First-principles data

We ran r²SCAN ΔSCF on r²SCAN+rVV10 geometries on an F atom (bonded to Ti, and to Hf of the surface; one of 2 alike) of intact adsorbed TiF4 on hydroxylated monoclinic HfO2(-111), with 2.3 terminal OH and 2.3 bridging OH per nm² (coverage 0.76 per nm²) (remark: not checked against measurements) and found that its F 1s core-electron binding energy shift (ΔCEBE) relative to F bound to Ti in an isolated TiF₄ molecule is -2.36 eV, its initial-state term of ΔEB(F 1s) relative to F attached to Ti in TiF₄ gas is -0.87 eV and its final-state relaxation contribution to the F 1s chemical shift from fluorine bonded to titanium in the free TiF₄ molecule is -1.49 eV.

When an F atom (bonded to C; one of 7 alike) of intact adsorbed octafluorocyclobutane on hydroxylated (1̄11) surface of monoclinic ZrO₂ with 4.5 bridging OH groups per nm² (adsorbed at an areal density of 0.75/nm²) is calculated with HSE06 ΔSCF on r²SCAN+rVV10 geometries (remark: not checked against measurements), the F 1s core-electron binding energy shift (ΔCEBE) relative to F bound to C in an isolated C₄F₈ molecule is -0.51 eV.